Task: estimate the r2SCAN+rVV10 result for the reaction In(CH3)3(g) → In(CH3)2* + CH3* (dissociative adsorption) at the two atoms of one dimer (bare As and bare As) on clean GaAs(001)-c(4×4)β (the dimer is the middle one of its block, 1.28 nm² cell).
Answer: In-As distance at the transition state (a bond that the reaction forms) 4.35 Å, C-As distance at the transition state (a bond that the reaction forms) 2.36 Å, In-C distance at the transition state (a bond that the reaction breaks) 2.54 Å and lower bound on the transition state's imaginary frequency 233 cm-1